LaPoF (#194) by r2SCAN shifted to the HSE06 gap + SOC => theoretical optical absorption onset relative to Eg 0.18 eV, lowest photon energy with direct absorption coefficient α_dir ≥ 10 μm⁻¹ 2.20 eV, linear absorption coefficient (direct transitions, 589 nm) 7.4 per μm, η_max of an ideal 0.5 μm thick solar cell (direct transitions only) 17.3 %
HfTiNi₂Sn₂ (#6) by r2SCAN shifted to the HSE06 gap => theoretical optical absorption onset relative to Eg 0.80 eV, lowest photon energy with direct absorption coefficient α_dir ≥ 10 μm⁻¹ 1.45 eV, linear absorption coefficient (direct transitions, 589 nm) 53 per μm, η_max of an ideal 0.5 μm thick solar cell (direct transitions only) 9.0 %
type-V clathrate Si (#194) by r2SCAN shifted to the HSE06 gap => theoretical optical absorption onset relative to Eg 0.47 eV, lowest photon energy with direct absorption coefficient α_dir ≥ 10 μm⁻¹ 3.06 eV, linear absorption coefficient (direct transitions, 589 nm) 0.085 per μm, η_max of an ideal 0.5 μm thick solar cell (direct transitions only) 12.5 %
K2As3 (Fmmm) by r2SCAN+rVV10 shifted to the HSE06 gap => theoretical optical absorption onset relative to Eg 0.05 eV, lowest photon energy with direct absorption coefficient α_dir ≥ 10 μm⁻¹ 1.43 eV, linear absorption coefficient (direct transitions, 589 nm) 28 per μm, η_max of an ideal 0.5 μm thick solar cell (direct transitions only) 24.3 %
Tl₅I₃Br₂ (#12) by r2SCAN shifted to the HSE06 gap + SOC => theoretical optical absorption onset relative to Eg 0.10 eV, lowest photon energy with direct absorption coefficient α_dir ≥ 10 μm⁻¹ 3.01 eV, linear absorption coefficient (direct transitions, 589 nm) 0.00 per μm, η_max of an ideal 0.5 μm thick solar cell (direct transitions only) 15.4 %
AuIn₅Te₈ (#5) by r2SCAN+rVV10 shifted to the HSE06 gap => theoretical optical absorption onset relative to Eg 0.58 eV, lowest photon energy with direct absorption coefficient α_dir ≥ 10 μm⁻¹ 1.87 eV, linear absorption coefficient (direct transitions, 589 nm) 18 per μm, η_max of an ideal 0.5 μm thick solar cell (direct transitions only) 18.1 %
SrCeAg₂Br₈ (#2) by r2SCAN+rVV10 shifted to the HSE06 gap => theoretical optical absorption onset relative to Eg 0.16 eV, lowest photon energy with direct absorption coefficient α_dir ≥ 10 μm⁻¹ 1.99 eV, linear absorption coefficient (direct transitions, 589 nm) 8.9 per μm, η_max of an ideal 0.5 μm thick solar cell (direct transitions only) 26.8 %
AuPS₄ (#2) by r2SCAN+rVV10 shifted to the HSE06 gap => theoretical optical absorption onset relative to Eg 0.50 eV, lowest photon energy with direct absorption coefficient α_dir ≥ 10 μm⁻¹ 2.92 eV, linear absorption coefficient (direct transitions, 589 nm) 0.00 per μm, η_max of an ideal 0.5 μm thick solar cell (direct transitions only) 11.3 %
BaWN₃ (#1) by r2SCAN shifted to the HSE06 gap => theoretical optical absorption onset relative to Eg 0.13 eV, lowest photon energy with direct absorption coefficient α_dir ≥ 10 μm⁻¹ 2.52 eV, linear absorption coefficient (direct transitions, 589 nm) 0.00 per μm, η_max of an ideal 0.5 μm thick solar cell (direct transitions only) 12.3 %
CuFeCr₂O₇ (#1) by r2SCAN+U shifted to the HSE06 gap => theoretical optical absorption onset relative to Eg 0.21 eV, lowest photon energy with direct absorption coefficient α_dir ≥ 10 μm⁻¹ 2.05 eV, linear absorption coefficient (direct transitions, 589 nm) 17 per μm, η_max of an ideal 0.5 μm thick solar cell (direct transitions only) 20.1 %
Li₃GaAs₂ (#72) by r2SCAN shifted to the HSE06 gap => theoretical optical absorption onset relative to Eg 1.39 eV, lowest photon energy with direct absorption coefficient α_dir ≥ 10 μm⁻¹ 2.37 eV, linear absorption coefficient (direct transitions, 589 nm) 1.3 per μm, η_max of an ideal 0.5 μm thick solar cell (direct transitions only) 5.8 %
SrLaAgTe₂S (#63) by r2SCAN+rVV10 shifted to the HSE06 gap => theoretical optical absorption onset relative to Eg 0.63 eV, lowest photon energy with direct absorption coefficient α_dir ≥ 10 μm⁻¹ 2.87 eV, linear absorption coefficient (direct transitions, 589 nm) 0.45 per μm, η_max of an ideal 0.5 μm thick solar cell (direct transitions only) 13.3 %
BaSb (#189) by r2SCAN+rVV10 shifted to the HSE06 gap => theoretical optical absorption onset relative to Eg 0.89 eV, lowest photon energy with direct absorption coefficient α_dir ≥ 10 μm⁻¹ 1.88 eV, η_max of an ideal 0.5 μm thick solar cell (direct transitions only) 10.6 %
Rb3Ba2NpTe6 (C2/m) by r2SCAN+rVV10 shifted to the HSE06 gap => theoretical optical absorption onset relative to Eg 0.10 eV, lowest photon energy with direct absorption coefficient α_dir ≥ 10 μm⁻¹ 1.02 eV, linear absorption coefficient (direct transitions, 589 nm) 18 per μm, η_max of an ideal 0.5 μm thick solar cell (direct transitions only) 17.0 %
Rb5AuO2S (P4/mmm) by r2SCAN+rVV10 shifted to the HSE06 gap => theoretical optical absorption onset relative to Eg 0.56 eV, lowest photon energy with direct absorption coefficient α_dir ≥ 10 μm⁻¹ 3.86 eV, linear absorption coefficient (direct transitions, 589 nm) 0.00 per μm, η_max of an ideal 0.5 μm thick solar cell (direct transitions only) 3.0 %
SrLaAgTe₃ (#62) by r2SCAN+rVV10 shifted to the HSE06 gap => theoretical optical absorption onset relative to Eg 0.38 eV, lowest photon energy with direct absorption coefficient α_dir ≥ 10 μm⁻¹ 2.87 eV, linear absorption coefficient (direct transitions, 589 nm) 1.6 per μm, η_max of an ideal 0.5 μm thick solar cell (direct transitions only) 17.8 %